DFT results

When Sb2Se3 (Pnma) is measured, the band gap is 1.2 eV (orthorhombic). Calculations on orthorhombic Sb₂Se₃ with HSE06+D3 yield a calculated band gap Eg of 1.43 eV.
With HSE12, we obtain for a (110) film of LaNi3Zn2 (about 12 Å thick (on the ordered crystal's own axes), with Cu for the outermost Ni) a calculated band gap Eg of 0.00 eV.
With r2SCAN, we obtain for tin cobalt germanide (SnCo₃Ge₂) (P6/mmm, hexagonal) a calculated band gap Eg of 0.00 eV.
With HISS, we obtain for RuCo₅Ge₂Si (Amm2, orthorhombic) a calculated band gap Eg of 0.00 eV.